Compound & Case & Functional & Remark & σ of the initial-state Zn 1s CLS over atoms [eV] & Lowest Zn 1s binding energy relative to the mean over Zn atoms (initial state) [eV] & max. initial-state Zn 1s BE shift (vs. the mean of these Zn atoms) [eV] \\
\hline
amorphous GaZnO_x (Ga/Zn = 1/2) & 48 Zn atoms, quenched, defect-free, sample ID 5 & DFT (r2SCAN) & not checked against measurements; a learned potential made the glass & 0.34 & -0.71 & 0.95 \\